First-principles data

Crystal & Space group & Case & Theory & Remark & Result \\
\hline
cassiterite (tin dioxide) & - & point defect Rh$_{Sn}$, lowest-energy structure taken separately for each charge & r²SCAN & not checked against measurements & relaxation volume (charge -1, Fermi level at the valence band top) -1.7 Å³; relaxation volume (charge -1, Fermi level at the conduction band bottom) -10.3 Å³; slope of the formation energy with tensile biaxial strain in the (001) plane (charge -1, Fermi level at the valence band top) 27 meV/%; slope of the formation energy with tensile strain under uniaxial stress along [100] (charge -1, Fermi level at the valence band top) 5 meV/% \\
cubic Sc2O3 & Ia-3 & F on O's site next to N on O's site, in its lowest form at each charge & DD-r²SCAN & not checked against measurements & relaxation volume (charge -1, Fermi level at the valence band top) 6.6 Å³; relaxation volume (charge -1, Fermi level at the conduction band bottom) 5.3 Å³ \\
β-Si3N4 & P63/m & C on Si's site next to Mg on Si's site, in its lowest form at each charge & DD-r²SCAN & not checked against measurements & relaxation volume (charge -2, Fermi level at the valence band top) 5.1 Å³; relaxation volume (charge -2, Fermi level at the conduction band bottom) 0.6 Å³; slope of the formation energy with tensile biaxial strain in the (001) plane (charge -2, Fermi level at the valence band top) -183 meV/%; slope of the formation energy with tensile strain under uniaxial stress along [100] (charge -2, Fermi level at the valence band top, minimum over orientations) -159 meV/%; slope of the formation energy with tensile strain under uniaxial stress along [100] (charge -2, Fermi level at the valence band top, maximum over orientations) 74 meV/% \\
wurtzite aluminum nitride & P6$_{3}$mc & Sc$_{Al}$–Ge$_{Al}$, lowest-energy structure taken separately for each charge & r²SCAN & not checked against measurements & relaxation volume (charge +1, Fermi level at the valence band top) 7.8 Å³; relaxation volume (charge +1, Fermi level at the conduction band bottom) 14.5 Å³; slope of the formation energy with tensile biaxial strain in the (001) plane (charge +1, Fermi level at the valence band top) -89 meV/%; slope of the formation energy with tensile strain under uniaxial stress along [100] (charge +1, Fermi level at the valence band top, minimum over orientations) -40 meV/%; slope of the formation energy with tensile strain under uniaxial stress along [100] (charge +1, Fermi level at the valence band top, maximum over orientations) -27 meV/% \\